Computed values

Q: What does DFT (r2SCAN) give for Ta3N5 (Cmcm)?
A: The longest distance from Ta to its first shell of neighbours is 2.265 Å.

Task: estimate the DFT (r2SCAN) result for Mo2W3Ta3 (Immm) (-2.4% strain applied along the [001] axis).
Answer: longest distance from Ta to its first shell of neighbours 2.811 Å and mean transverse strain 0.839 %

Task: estimate the r2SCAN+D3(BJ) result for PtTaTe5 (Cmcm).
Answer: longest distance from Ta to its first shell of neighbours 2.948 Å

Q: What does DFT (r2SCAN) give for Rh5Ta3 (Cmmm)?
A: The longest distance from Ta to its first shell of neighbours is 3.034 Å.